monoclinic HfO2 [P21/c], interstitial Mo, charge -1, spin 1/2, about C1 symmetry, nucleus: O with 4 Hf at 2.16 to 2.25 Å, 3.04 Å from the atom with the most spin by r2SCAN on HSE06 geometries (remark: in a test radical the isotropic part was over 25% off the all-electron value) => isotropic part of the ¹⁷O hyperfine tensor -32.1 MHz, ¹⁷O axial hyperfine parameter b with A∥ = a + 2b -4.45 MHz
Si(OEt)4 adsorbed on Si0.5Ge0.5(100)-(2×1), with one Cl on each dimer atom, non-dissociative adsorption, θ = 0.82 nm⁻² by ωB97M-V//r2SCAN+rVV10 (remark: not checked against measurements; one random arrangement of the alloy) => adsorption energy E_ads (negative = exothermic) -0.66 eV
LuAl [Pbcm], r2SCAN structure, axes c < a < b by DFT (PBEsol) => G/A (ballistic) across (111) 0.381 ×10¹⁵ S/m²
Sr-doped tetragonal (P42/nmc) ZrO2 with Sr on 3.12% of cation sites and compensating vacancies on 1.56% of O sites, ε_xx = ε_yy = -2% referred to the polar phase's (001) plane, this phase's own lowest-energy orientation, one SQS realization, Zr31SrO63 by HSE06 on r2SCAN+rVV10 geometries (remark: not checked against measurements) => highest occupied state relative to that of the polar Pca2_1 film (anion alignment) -0.01 eV, conduction-band-minimum shift from the polar Pca21 film's value, anion-aligned 0.28 eV
Nb grown pseudomorphically on Ag(100), coverage of 1 monolayer by r2SCAN+rVV10 => surface work function 4.71 eV, minimum first-layer–substrate Ag distance 2.93 Å, average Bader charge of the first-layer atoms 0.34 e, absolute Hirshfeld spin moment per atom of the top layer 0.33 μB, E_d − E_F of the surface layer 0.62 eV
gaseous Si(NH2)(OMe), name: amido(methoxo)silicon by PBE0-D3(BJ)//ωB97X-D3(BJ) (remark: not checked against measurements) => ionisation energy (vertical) 8.75 eV, adiabatic ionisation energy 8.21 eV
α-Mg by PBEsol + Boltzmann transport => phonon-limited electrical resistivity along a at 373 K 5.11 uOhm cm, ρ_ph along the c axis at 373 K 4.32 uOhm cm, orientationally averaged phonon-limited resistivity at 373 K 4.81 uOhm cm
conversion of the ring species cyclo[C(CHCH)CCHCHCHCH]* to cyclo[C(CHCH)CCCHCHCH]* with release of H* onto Mo(321) by r2SCAN+rVV10//rev-vdW-DF2 (remark: the same calculation in rev-vdW-DF2 missed its lab check) => activation energy (E_a) relative to the adsorbed reactant state 0.16 eV
SiH2I2 + SiH2Cl2 → SiHClI2 + SiH3Cl (gas-phase ligand exchange) by transition-state theory with Eckart tunneling on PBE0-D3(BJ)//ωB97X-D3(BJ) (remark: not checked against measurements) => log10 rate constant (cm3 molecule-1 s-1, 100 °C, high-P limit) -36.5, log10 rate constant (cm3 molecule-1 s-1, 200 °C, high-P limit) -31.9, log10 rate constant (cm3 molecule-1 s-1, 300 °C, high-P limit) -28.9, log10 rate constant (cm3 molecule-1 s-1, 400 °C, high-P limit) -26.8
gas-phase reaction Nb2Br10 → 2 NbBr5 by ωB97M(2)//PBE0-D3(BJ) (remark: not checked against measurements) => 298 K dissociation enthalpy 70.4 kJ mol⁻¹
gaseous Ti(NH2)⁻, triplet, anion of: amidotitanium by B2GP-PLYP-D3(BJ)//ωB97X-D3(BJ) (remark: the singlet is spin-contaminated, so the true gap is probably about twice this) => electronic energy of the singlet state with respect to the triplet state 0.47 eV
conversion of the ring species cyclo[C(CHCH3)CHCH(O)CHCH]* to cyclo[C(CCH3)CHCH(O)CHCH]* with release of H* onto Ru(10-11) by r2SCAN+rVV10//rev-vdW-DF2 (remark: not checked against measurements) => ΔE_r (each adsorbed species calculated separately) -0.26 eV